Simulation summary

| crystal | symmetry | method | result |
|---|---|---|---|
| SrSc2SiO6 | C2, No. 5 | DFT-r2SCAN | theoretical density 3.80 g/cm^3; energy above the convex hull of competing phases 70 meV atom⁻¹; cohesive energy E_c 6.65 eV atom⁻¹ |
| Tm4FeSbO10 | Pm, No. 6 | r2SCAN+U | theoretical density 8.42 g/cm^3; energy above the convex hull of competing phases 27 meV atom⁻¹ |
| Zn7Be7Se10S4 | P3 | DFT-r2SCAN | theoretical density 4.51 g/cm^3; energy above the convex hull of competing phases 50 meV atom⁻¹; cohesive energy E_c 3.57 eV atom⁻¹ |
| SrNbWO6 | P2_12_12_1, No. 19 | DFT-r2SCAN | theoretical density 6.47 g/cm^3; energy above the convex hull of competing phases 40 meV atom⁻¹; cohesive energy E_c 6.53 eV atom⁻¹; density of states at the Fermi level 0.20 per eV per atom |
| LaCu3O6 | P2_1/m, No. 11 | DFT-r2SCAN | theoretical density 5.83 g/cm^3; cohesive energy E_c 4.69 eV atom⁻¹ |
| SrCoPd | Imma, No. 74 | DFT-r2SCAN | theoretical density 7.26 g/cm^3; energy above the convex hull of competing phases 278 meV atom⁻¹; cohesive energy E_c 3.67 eV atom⁻¹; density of states at the Fermi level 0.39 per eV per atom |
| YZrNi2Si2 | P6_3/mmc, No. 194 | DFT-r2SCAN | theoretical density 5.93 g/cm^3; energy above the convex hull of competing phases 38 meV atom⁻¹; cohesive energy E_c 5.59 eV atom⁻¹; density of states at the Fermi level 0.46 per eV per atom |
| Cu2Mn3Se4 | Pna21 | DFT-r2SCAN | theoretical density 5.52 g/cm^3; energy above the convex hull of competing phases 57 meV atom⁻¹; cohesive energy E_c 3.69 eV atom⁻¹ |